Q: What does HSE give for a (0001)-oriented surface of Nb4W3 (R-3m) (19.4 Å film) (remark: doubtful)?
A: The electronic DOS in a window of about ±0.2 eV centered on the Fermi energy is 0.573 states/eV per atom.